Ga₃NiIr₂Ti₃ in P-62m; DFT-HSE06; calculated Eg: 0.00 eV
SrMgPd, (100) film, about 8 Å thick, with Au for the outermost Pd; DFT-PBEsol; calculated Eg: 0.00 eV
AuAgRb₂Cs₂P₂ in C2; DD-RSH-CAM; calculated Eg: 1.98 eV
manganese orthogermanate (Mn₂GeO₄), slab cut parallel to the (010) plane, approximately 14 Å thick, with Zn on the outermost Mn sites; DFT-PBEsol; calculated Eg: 0.00 eV